DFT results

We ran RPBE//rev-vdW-DF2 on Si₂H₆ on Si-terminated CoSi₂(111) with a preadsorbed CH₂CHCH₂ density of 6.3 × 10¹⁴ cm⁻² (supercell area of 1.12 nm²) (remark: the same calculation in rev-vdW-DF2 missed its lab check on clean surfaces; the surface itself rearranges; the search may have missed a lower arrangement of the layer) and found that its adsorbate binding energy (negative = attractive) is 0.19 eV and its change in adsorption energy relative to the clean surface (positive = weaker binding) is 0.00 eV.
When octafluorocyclobutane adsorbed on Si(100)-(2×1), with one H on each dimer atom (coverage 0.85 per nm², intact) is calculated with RPBE-D3//r2SCAN+rVV10 (remark: not checked against measurements), the electronic adsorption energy ΔE_ads, exothermic negative is -0.15 eV.